Simulation summary

SnGeO2, isolated sheet, -1.2% uniaxial strain along the shortest lattice vector by WC → CBM depth below vacuum 2.53 eV